crystal; space group; case; theory; CBM depth below vacuum [eV]
CuO4Sr(001) surface; P-1; outermost layer O, subsurface O and SrO, from the bulk band edges; r2SCAN; 4.20